Task: estimate the PBEsol result for a (010)-oriented VW₂Si₆ surface (Immm, #71) (t_film = 11.7 Å).
Answer: density of states within about 0.2 eV of the Fermi level 0.614 states/eV per atom

Q: What does HSE06 give for a (101)-oriented Ca₅Ag₄Zn surface (P4/mmm, #123) (t_film = 14.3 Å)?
A: The density of states within about 0.2 eV of the Fermi level is 0.560 states/eV per atom.

Task: estimate the r2SCAN result for a (112̄0)-oriented FePtPdNi surface (R3m, #160) (t_film = 4.0 Å).
Answer: density of states within about 0.2 eV of the Fermi level 0.763 states/eV per atom, spin polarisation near the Fermi level -44.20 % and largest spin moment on one atom 3.282 μB

Q: What does PBEsol give for the (001) surface of WNi8 (I4/mmm) (3.5 Å film)?
A: The density of states within about 0.2 eV of the Fermi level is 1.626 states/eV per atom.